C2H2 on Al-terminated theta-phase CuAl2(001) with a preadsorbed oxygen density of 13.7 × 10¹⁴ atoms/cm², surface cell area 1.46 nm² by rev-vdW-DF2 (remark: the surface itself rearranges; the layer rearranges into a lower form than its reference; an adsorbed state may be short-lived; the layer has a lower arrangement that the search missed; may include a further rebuilding of the surface) => shortest bond from adsorbate C to surface Al 2.02 Å, longest C-H bond length within the adsorbate 1.11 Å, C-C bond length within the adsorbate 1.38 Å